Simulation summary

According to PBEsol, monoclinic In2ScLuN4 (P2/m) has a CBM effective mass of 0.23 m₀.
At the PET-OMat-S (machine-learned potential) level, TaV3Sn4 (Amm2) shows a bulk modulus B of 91 GPa.
At the PET-OMat-S (machine-learned potential) level, orthorhombic AlBAsSb (Pmm2) (+1.5% uniaxial strain along [001]) shows an E_strain of 1.390 meV per atom and a uniaxial tensile stress (negative in compression) of 1.420 GPa.
At the r2SCAN level, LiAgS (Cmme) shows a formation enthalpy of -0.8 eV per atom.